ordered Ga0.5Al0.5Sb [P3m1] by SevenNet-0 (machine-learned potential) -> V/N 30.2 A^3/atom